Calculated properties

With B2GP-PLYP-D3(BJ)//ωB97X-D3(BJ), we obtain for the GeH2⁺ (weakly bound cluster of fragments) + CO + 2e⁻ product channel of electron collisions with GeH2(CO) in the gas phase (remark: not checked against measurements) a thermochemical onset at 0 K of 9.47 eV.